[r²SCAN-D4/SMD//B3LYP-D4 with no outer waters] aqueous-phase ligand substitution step [Zn(NH2OH)(H2O)5]²⁺ + NH2OH ⇄ [Zn(NH2OH)2(H2O)4]²⁺ + H2O, ligand, in any protonation state: hydroxylamine (remark: the same calculation in ωB97M-V/SMD missed its lab check; the method's mean absolute error on like measurements is 8.8 log units; a structure keeps a stray imaginary mode): lg K for complex formation at 25 °C = 3.0
[HSE06 (partly with r²SCAN force constants) + T-matrix and Boltzmann transport] zinc blende gallium monophosphide, gallium vacancies, defect charge -3, concentration 1e20 cm⁻³, carrier-phonon scattering not included (remark: the same calculation in r2SCAN missed its lab check on dopants that give free carriers; the defect's scattering is probably a little low; the change in the bonds probably reaches beyond the atoms calculated; from a small supercell, whose images affect the defect strongly; a lower structure may have been missed; this charge state may not be the stable one): relative decrease in lattice thermal conductivity κL at 300 K = 71 %, added lattice thermal resistivity Δ(1/κL) at 300 K = 22 m K/kW
[DFT (PBEsol)] Si-doped wurtzite AlN with Si on 18.8% of cation sites and charge-compensating vacancies on 6.25% of cation sites, fully relaxed Al36Si9N48 supercell, one special quasi-random structure: static k value perpendicular to the c-axis at fixed strain = 8.48, ε33^S (static) = 10.49
[ωB97M-V//r²SCAN+rVV10] atomic O adsorbed on amorphous SiO2 with 4.1 Si-CH3 per nm², adsorbate loading of 0.69 per nm² (remark: not checked against measurements; one small patch, and a learned potential made the glass; at best metastable, as a reacted form is lower in r2SCAN+rVV10; a bond of the surface opens): binding energy to the surface (negative if bound) = -1.60 eV, adsorption energy relative to ½ O2 = 1.08 eV
[LC-ωPBE-D3(BJ)/SMD//B3LYP-D4] the aqueous cleavage of the In-O bond of In(OH)2(H2O)-OIn(OH)2(H2O) (a cluster model of In2O3) by F⁻, 3 further explicit waters, etchant at 1 mol/L, a path on which the metal first binds the new group (remark: this method missed its lab check; the change with temperature is unreliable; the metal has fewer neighbors than in many solids, so may react far more easily than its film; the metal may hold too few waters; ωB97M-V's barriers on metals are below measured ones; forms with a further bridge, which can be much lower, were left out): decadic logarithm of the Eyring–Polanyi rate per bond in s⁻¹ at 80 °C with etchant at 1 mol dm⁻³ = 8.3
[r2SCAN meta-GGA] amorphous oxide with a metal composition of In:Ga:Zn = 3:1:2, In atom (bonded to 5 O; to 6 O without the defect; 2.60 Å from the defect) at an O vacancy (charge +2; the missing O was bonded to 1 In, 1 Ga and 2 Zn; nearest metals Zn at 2.0 Å, Zn at 2.3 Å, In at 2.6 Å, Ga at 2.6 Å and In at 3.3 Å) (remark: such values missed their lab check, which had only other elements; a learned potential made the glass): C_Q (e²qQ/h) of ¹¹⁵In = 332 MHz, quadrupolar asymmetry parameter ηQ = 0.73
[HSE06 on r²SCAN+rVV10 geometries] 2H-MoS2 (space group P63/mmc) with Nb replacing 4.17% of the Mo atoms (7.7×10²⁰ cm⁻³), periodically doped bulk layered solid, neutral dopants, cell held at the pristine r2SCAN+rVV10 size and shape, no spin-orbit interaction (remark: not checked against measurements): energy of the conduction valley at K relative to the band edge (undoped host) = 0.001 eV, change on doping in the energy of the conduction valley at K relative to the band edge = 0.027 eV
[r2SCAN meta-GGA] amorphous oxide of In and Ga in the atomic ratio 1:1, O atom (bonded to 3 In and 1 Ga; 2.91 Å from the defect) at an O vacancy holding two H (charge 0; as two H on metals; the missing O was bonded to 1 In and 2 Ga; nearest metals Ga at 1.8 Å, In at 2.1 Å, Ga at 2.9 Å, Ga at 3.0 Å and Ga at 3.3 Å) (remark: such values missed their lab check; a learned potential made the glass; includes a lasting rearrangement of the glass): nuclear quadrupole coupling constant C_Q of ¹⁷O = -2.50 MHz, quadrupolar asymmetry parameter ηQ = 0.89
[r²SCAN+rVV10 on rescaled rev-vdW-DF2 geometries] one Cl atom filling a monovacancy 3.1 Å beneath the W(100) surface (remark: the same calculation in rev-vdW-DF2 missed its lab check on pure metals): substitutional formation energy E_f (μ_Cl from gaseous HCl minus 1/2 H2, μ_W from bulk solid W) = 5.23 eV, segregation energy relative to the equivalent site 4.6 Å below the surface (negative if this site is favored) = -0.54 eV
[r²SCAN+rVV10] TiN (100), bare, reaction EtOH → C2H5O* + H* (by C-H scission, on the surface's metal atoms; EtOH = ethanol), 1.16 nm² of surface per supercell (remark: not checked against measurements): reaction energy from the separated reactants to the adsorbed products = -0.38 eV
[r²SCAN-D4//ωB97X-D3(BJ)] the gas-phase dissociative ionization e⁻ + TeI2 → TeI⁺ + I + 2 e⁻ (remark: not checked against measurements): thermochemical threshold at 0 K = 9.82 eV
[HSE06 hybrid DFT] wurtzite zinc monoxide, substitutional Er impurity at the Zn site (remark: a further charge may be stable; this method missed its lab check): highest stable charge state = 1 e, lowest stable charge state q = 0.00 e